Simulation summary

With rev-vdW-DF2, we obtain for an adsorbed Ti atom on an isolated WS₂ monolayer (2H polytype) with both in-plane lattice constants expanded by 2% (remark: not checked against measurements) a q = 0 formation energy w.r.t. hcp Ti of 2.14 eV.
Calculations on the recoil ejection of F from the surface of initially bare Al(111), then modified (added F: 4.8 per nm²) (kick along the outward normal to the F atom, which has 1 F-Al bond to the surface and is outermost, 0.83 nm² cell at 0 K) with r2SCAN+rVV10 on r2SCAN geometries (remark: the same calculation in r2SCAN missed its lab check on differences between elements' cohesive energies) yield a neutral F removal energy at frozen geometry of 7.05 eV.
With HSE06 on r2SCAN geometries, we obtain for an O atom (neighbours Zn at 1.95 Å (which has 5 O), Ga at 1.95 Å (5 O), In at 2.06 Å (6 O); 2.4 Å from the defect) at interstitial H (charge -1; as H on metal; nearest metals Ga at 1.7 Å, In at 1.8 Å, Zn at 3.0 Å, In at 3.0 Å and Zn at 3.1 Å) in amorphous In-Ga-Zn-O (In:Ga:Zn = 2:1:2) (remark: such values missed their lab check; a learned potential made the glass; usually not the lowest form at this charge; includes a lasting rearrangement of the glass) a ¹⁷O quadrupole coupling C_Q (eQV_zz/h) of 5.30 MHz and an EFG asymmetry parameter η of 0.45.
Calculations on an O atom (in C4H10O3P; bonded to P, and to Hf of the surface) of reacted BuPO3H2 (split into C4H10O3P (on Hf) and H (on O)) on amorphous HfO₂ with 6.7 OH groups/nm² (coverage 0.42 per nm²) with PBEsol ΔSCF on r2SCAN+rVV10 geometries (remark: its lab check passed, but had no case like this; one small patch, and a learned potential made the glass; other products may be lower) yield an EB(O 1s) (adsorbate-free surface E_vac = 0, calibrated to one experimental line) of 535.80 eV and an oxygen 1s core-electron binding energy shift (ΔCEBE) from the same level in the substrate of 1.29 eV.
With optB88-vdW//rev-vdW-DF2, we obtain for ScI₃* dissociation to ScI₂* and I* on the Al/Sc-terminated Al₃Sc(111) surface at a preadsorbed Al coverage of 16.4 nm⁻² (1.16 nm² cell) (remark: the same calculation in rev-vdW-DF2 missed its lab check on clean surfaces' barriers; the surface itself rearranges; the barrier may be too high, as the path starts above the reactants' lowest state; the saddle has no imaginary mode on a rigid slab; the saddle is mainly another motion than the bond's breaking) an ETS − EIS, with the adsorbed reactant as initial state of 0.83 eV.
Calculations on a lanthanum–chlorine defect pair (La(Zr)–Cl(O)) in m-ZrO₂ (charge -1, spin 1/2, on the O site with 3 Zr at a mean 2.09 Å, about C1 symmetry, nucleus: O with 4 Zr at 2.13 to 2.23 Å, 2.13 Å from the atom with the most spin) with r2SCAN on HSE06 geometries yield a ¹⁷O quadrupolar coupling constant CQ of -1.06 MHz and a site spin magnetisation (Voronoi-cell integration) of 0.038 electrons.
With r2SCAN on HSE06 geometries, we obtain for a fluorine–carbon defect pair (F(O)–C(O)) in c-In₂O₃ (charge 0, spin 1/2, about C1 symmetry, nucleus: In with 1 C at 2.11 Å and 4 O at 2.14 to 2.28 Å, 2.11 Å from the atom with the most spin) (remark: this charge is never the stable one; the isotropic part lacks core polarization) a ¹¹⁵In isotropic hyperfine constant of -236 MHz and a ¹¹⁵In dipolar hyperfine coupling T (A∥ = A_iso + 2T) of 9.77 MHz.
With DFT (r2SCAN), we obtain for a free-standing 1.14 nm thick (100) film of Rh (Fm3̄m) (6 atomic layers, with 6.9 Cl atoms/nm² adsorbed in an ordered layer on the top face, 300 K, current along [011], by projection on atomic spheres) (remark: magnetic here, unlike the bulk, perhaps spuriously; functionals differ widely on its moments) a fraction of the ballistic conductance carried by layer 6 from the top of 17.6 %.
With RPBE, we obtain for Cl substituting for Si at the (114)[1-10] symmetric tilt grain boundary in C11b MoSi2 (one solute atom per 0.81 nm²) (remark: not checked against measurements; the fracture surfaces are metastable) a change in ideal work of separation per segregant atom, Rice-Wang thermodynamic model, segregant remaining at its as-fractured site (negative if embrittling) of -3.76 eV.
Calculations on an F atom (no bond to the surface; accepting 3 H bonds from O) of reacted HF (split into F (with no bond to the surface) and H (on O)) on AlN(0001) with its top Al layer fully capped by OH and H₂O in a 3:1 ratio (coverage 1.00 per nm²) with r2SCAN+rVV10 (remark: the slab has an unscreened polarization field; the surface is metastable, as it has a lower form; other products may be lower) yield a min. accepted H-bond length (H···A, donor O) of 1.31 angstrom and a vertical offset Δz from the highest non-H atom of the pre-adsorption surface of 1.5 angstrom.
With HSE06-D3(BJ)//r2SCAN+rVV10 with a ωB97M-V cluster correction, we obtain for the reaction Si-H* + Zr(NEtMe)4 → Si-Zr(NEtMe)3* + HNEtMe (ligand exchange on a hydrogen-ended surface) on Si(100)-(2×1), with one H on each dimer atom (1.18 nm² cell) (remark: not checked against measurements; crowded by its periodic images; the saddle covers only part of the step) an intrinsic activation energy (adsorbed state to transition state) of 0.73 eV, a barrier height measured from the separated reactants of -0.21 eV and an Ea,rev (from adsorbed products) of 0.56 eV.
With PBEsol on r2SCAN geometries, we obtain for interstitial O (1.9 Å into the amorphous HfO2 from the electrode's outer plane; nearest its centre are O at 0.0 Å, Ta at 2.0 Å and Hf at 2.1 Å) in a stack of amorphous HfO2 between TaN(001) electrodes with 4.8 more O per nm² (remark: atoms' shifts narrowly missed their lab check; one small model of the interface; the stack has a lower, rebuilt form; includes a wider rearrangement of the stack) a defect-induced Ta 4f BE shift in the initial-state approximation (one atom, 2.0 Å from the defect center) of -0.12 eV, a defect-induced Hf 4f core-level binding energy shift (initial-state approximation, single atom at 2.1 Å from the defect centre, lower-valued of 2 groups there) of -0.13 eV, a defect-induced Hf 4f core-level binding energy shift (initial-state approximation, single atom at 2.1 Å from the defect centre, higher-valued of 2 groups there) of 0.02 eV, a defect-induced O 1s BE shift in the initial-state approximation (one atom, 2.2 Å from the defect center) of -0.25 eV, a defect-induced O 1s BE shift in the initial-state approximation (one atom, 2.4 Å from the defect center) of 0.17 eV and a defect-induced N 1s BE shift in the initial-state approximation (one atom, 2.5 Å from the defect center) of -0.45 eV.
With DD-PBE0 on HSE06 geometries, we obtain for a vacancy–nitrogen defect pair (Vac(P)–N(P)) in zinc-blende InP (F4̄3m) (charge 0, spin 1/2, about C1 symmetry, nucleus: In with 1 N at 2.23 Å and 3 P at 2.58 to 2.59 Å, 3.72 Å from the atom with the most spin) (remark: this charge is never the stable one) a site spin magnetisation (Voronoi-cell integration) of 0.019 electrons.
With r2SCAN ΔSCF, we obtain for an In atom (with a share of the trapped electrons; neighbours O at 2.04, 2.08, 2.18 and 2.24 Å; H at 2.27 Å; nearest metal In at 2.97 Å; 2.27 Å from the defect) at an O vacancy holding one H (charge -1; as H on metal; the missing O was bonded to 1 In, 2 Ga and 1 Zn; nearest metals Ga at 1.8 Å, Ga at 2.2 Å, In at 2.5 Å, Ga at 3.0 Å and Zn at 3.2 Å) in amorphous In-Ga-Zn oxide (In:Ga:Zn = 3:2:1) (remark: not checked against measurements; a learned potential made the glass; it may ionize in a larger cell; metals trap two of the electrons, and in HSE06 such forms are almost never as stable as charge +1; includes a lasting rearrangement of the glass; without the cell's charged background, about 0.2 eV higher per unit of positive charge) a core-electron binding energy shift ΔCEBE of In 3d from the In mean in the defect-free film of -0.13 eV.
With rev-vdW-DF2, we obtain for the band of the Ga-O stretch of O bonded to Ga and Mo (mixed with the Mo-O stretch of O bonded to Ga and Mo; one mode per cell) at the reacting site after the step O-MoO2Cl* + H2O → O-MoO2(OH)* + HCl (earlier: MoO2Cl2 binds at O-H and loses Cl as HCl) on amorphous InGaZnO₄ with 6.9 OH/nm² (1.2 nm² cell) (remark: not checked against measurements; one small patch, and a learned potential made the glass; the product may have lower forms) a surface-normal component of the infrared intensity per cell of 9.7 km/mol.
With DFT (r2SCAN), we obtain for an O atom (bonded to 2 In and 2 Zn at 1.96 to 2.23 Å) in In-Zn-O in the amorphous phase (In:Zn at. ratio 1:5) (defect-free, quenched sample 5) (remark: such values missed their lab check; a learned potential made the glass) a ¹⁷O quadrupole coupling C_Q (eQV_zz/h) of 4.24 MHz and an EFG asymmetry parameter η of 0.07.
Calculations on a Cl atom (bonded to Cl, and to O of the surface) of intact adsorbed Cl2 on hydroxylated wurtzite ZnO(0001), with 5.6 bridging OH per nm² (coverage 0.92 per nm²) with r2SCAN ΔSCF on r2SCAN+rVV10 geometries (remark: not checked against measurements; the slab has an unscreened polarization field; partly dissociated, with a bond stretched by over 18%; at best metastable, as a reacted form is lower; a bond of the surface opens; less sure, as electrons probably drifted into a level that the hole pulls down) yield a Cl 2p3/2 core-level shift (CLS) from Cl bonded to Cl in the free Cl₂ molecule of -4.34 eV and a final-state contribution ΔE_final to the Cl 2p3/2 BE shift from Cl bonded to a neighboring Cl in gaseous Cl₂ of -2.96 eV.
With r2SCAN-D4//ωB97X-D3(BJ), we obtain for the product complex (PC) for the ligand exchange InCl₃(g) + In(CH₃)₃(g) → In(CH₃)Cl₂(g) + In(CH₃)₂Cl(g) (singlet) (remark: not checked against measurements) a 298 K enthalpy referenced to the isolated reactants of -203.1 kJ/mol.
With LAK with a full core hole on r2SCAN geometries, we obtain for an O atom (neighbours Ga at 1.85 Å (which has 4 O), In at 2.09 Å (6 O), In at 2.14 Å (5 O)) in In-Ga-O in the amorphous phase (In:Ga at. ratio 1:2) (defect-free, quenched sample 1, 1 eV broadening, energy scale calibrated to ZnO's measured peak) (remark: not checked against measurements; a learned potential made the glass) an oxygen K-edge photoabsorption cross section at peak 1 of 2 of 0.86 Mb and an O K-edge absorption cross section at the 2nd of 2 peaks of 0.95 Mb.
With PBE0-D3(BJ)//ωB97X-D3(BJ), we obtain for the gas-phase dissociative electron attachment e⁻ + Hf(iPr)(NMe2)3 → Hf(iPr)(NMe2)2 + NMe2⁻ (remark: not checked against measurements) a reaction threshold energy from thermochemistry at 0 K of 3.69 eV.
Calculations on the bimolecular gas-phase abstraction step NH₂ + Pt(CH₃)₂(CO)₂ → NH₃ + Pt(CH₂)(CH₃)(CO)₂ with r2SCAN-D4//ωB97X-D3(BJ) (remark: the same calculation in ωB97M-V missed its lab check on activation energies) yield a ΔH‡ (298 K, doublet path, vs. separated reactants) of 6.4 kJ/mol.
With r2SCAN+rVV10, we obtain for the etch step (*P)2(*PF)GaF → the surface without it + GaF(g) (GaF leaving; once the site has reacted with 1 F2) on bare GaP(110) surface (1.25 nm² cell) (remark: a structure isn't fully relaxed; it's only for a move to another site; its electronic state is in doubt; the saddle may be that of another motion) a Ga–P separation at the saddle point (shortest of 3 bonds broken in the reaction) of 2.95 angstrom, a Ga–P separation at the saddle point (longest of 3 bonds broken in the reaction) of 5.25 angstrom and a minimum possible magnitude of the TS imaginary frequency of 209 1/cm.
Calculations on the reaction Si-O + CH3OH → Si-OCH3 + H-O of one molecule with one Si-O bond in amorphous HfSiO4 (at one 1.59 Å bond picked for a low product, with the attacked Si bonded to 4 O, and the leaving O to 1 Si and 1 Hf at an angle of 103° to the bond) with r2SCAN on r2SCAN+rVV10 geometries (remark: the same calculation in r2SCAN+rVV10 missed its lab check on reaction energies; a learned potential made the glass; other bonds change too; the search is unsure in glasses with a metal) yield an energy of reaction from the separated gas molecule and glass, negative when energetically favored of -0.59 eV.
With LC-ωPBE-D3(BJ)/SMD//B3LYP-D4, we obtain for the aqueous cleavage of the Si-Si bond of Si(SiH3)(OH)2-SiH3 (a cluster model of silicon) by OH⁻ (2 further explicit waters, etchant at 1 mol/L, associative path) (remark: this method missed its lab check) a Gibbs energy of activation at 25 °C taken as the largest increase from the reactants or any preceding minimum of 45.8 kJ/mol and a log10(k_Eyring/s⁻¹) per bond at 25 °C with 1 mol/L etchant of 4.8.
Calculations on an O atom (bonded to 1 In and 2 Ga; 2.92 Å from the defect) at an O vacancy with one H 2.1 Å away (charge -1; as H on metal; the missing O was bonded to 1 In and 2 Ga; the metals nearest to the vacant site are Ga at 1.4 Å, In at 1.7 Å, Ga at 2.5 Å, Ga at 3.4 Å and Ga at 3.4 Å) in In-Ga-O in the amorphous phase (In:Ga at. ratio 1:1) with LAK on r2SCAN geometries (remark: such values missed their lab check; a learned potential made the glass; the structure isn't a minimum in HSE06; metals trap two of the electrons, and in HSE06 such forms are almost never as stable as charge +1; the sign means little, as η is near 1) yield a ¹⁷O quadrupole coupling C_Q (eQV_zz/h) of -3.47 MHz.
With r2SCAN with HSE06 band edges, we obtain for a substitutional cadmium impurity at the hafnium site (Cd(Hf)) in ordered Hf₀.₅Zr₀.₅O₂ (P2₁) (an ordered alloy, in the growth that favours it most, with chemical potentials relative to the elements of -1.42 eV for Cd and -9.21 eV for Hf) (remark: not checked against measurements) a formation energy at the VBM for charge state 0 of 3.54 eV, a formation energy at the VBM for charge state -1 of 4.49 eV, a formation energy at the VBM for charge state -2 of 5.62 eV and a defect formation enthalpy with the Fermi energy at midgap of -0.09 eV.
Calculations on an O atom (bonded to 2 In and 2 Zn; 2.79 Å from the defect) at an O vacancy (charge 0; the missing O was bonded to 1 In, 1 Ga and 2 Zn; nearest metals Ga at 1.6 Å, In at 1.6 Å, Zn at 2.7 Å, Zn at 2.9 Å and Ga at 3.1 Å) in amorphous In-Ga-Zn-O (In:Ga:Zn = 1:1:2) with DFT (r2SCAN) (remark: not checked against measurements; a learned potential made the glass; with the core hole its sign may differ) yield an initial-state O 1s core-level binding energy shift relative to the O average in the defect-free film of -0.28 eV and a defect-induced initial-state shift in the O 1s binding energy of the same atom of 0.02 eV.
Calculations on Pb on In's site in zinc-blende InAs (F-43m) (charge +1, no free-carrier scattering, 1e20 defects/cm³) with HSE06 (partly with r2SCAN force constants) + T-matrix and Boltzmann transport (remark: the same calculation in r2SCAN missed its lab check on dopants that give free carriers) yield a mean inverse phonon lifetime at 0.5 THz from the defect mass difference alone of 0.041 ns⁻¹, a mean inverse phonon lifetime at 1 THz from the defect mass difference alone of 1.7 ns⁻¹, a mean inverse phonon lifetime at 1.5 THz from the defect mass difference alone of 31 ns⁻¹ and a mean inverse phonon lifetime at 2 THz from the defect mass difference alone of 12 ns⁻¹.
Calculations on the reaction Ir(EtCp)(cod)* → Ir(EtCp)* + cod* on Ir(111) precovered with 1.2 (EtCp) per nm² (1.61 nm² cell, cod: 1,5-cyclooctadiene) with harmonic transition-state theory on RPBE//rev-vdW-DF2 (remark: a lower path, on which other bonds change too, may exist; DFT didn't follow the whole path; may be too fast, as any rise to the separated fragments isn't counted; the reactant is unbound in this method, so this means little) yield a log10(kf/s⁻¹) at 200 °C of -12.0, a log10(kf/s⁻¹) at 300 °C of -7.6 and a log10(kf/s⁻¹) at 400 °C of -4.6.
Calculations on the tellurium–vacancy pair moving on the carbon sublattice in diamond (C) (path: the lowest for long-range travel, charge 0) with DFT (r2SCAN) (remark: depends on the cell's size; this method missed its lab check) yield a migration volume (positive if pressure raises the barrier) of 3.4 Å3, a biaxial strain sensitivity of the activation energy for migration, (001) plane, tension positive, signed minimum over orientations of -452 meV/%, a dE_m/dε for in-plane biaxial strain, (001) plane (ε > 0 in tension, max. over orientations) of 67 meV/%, a lowest (signed) strain coefficient of the migration energy among orientations, under uniaxial tension along [110] of -358 meV/% and a maximum strain derivative of the migration barrier over orientations, uniaxial stress along [110] (tensile strain positive) of 382 meV/%.
With DFT (r2SCAN), we obtain for Ge impurity at the (112̄3) symmetric tilt boundary with [11̄00] tilt axis in hexagonal close-packed Ru (one solute atom per 0.83 nm²) (remark: not checked against measurements; the host has moments that may be an artifact) a segregation energy to the free surface, referenced to a substitutional solute in bulk Ru, most favourable site on either fracture surface (negative favours segregation) of -2.52 eV.
With DFT (r2SCAN), we obtain for potassium interstitial in amorphous TaN (relaxed from the largest voids, mean over sites) (remark: this method missed its lab check; a learned potential made the glass; the glass settled further at some sites; an estimate, as the glass settled further at some sites; other atoms move most in some hops; single hops understate the barrier to diffusion) an E_sol at the TS of the minimum-barrier hop (vs. bulk K) of 5.14 eV.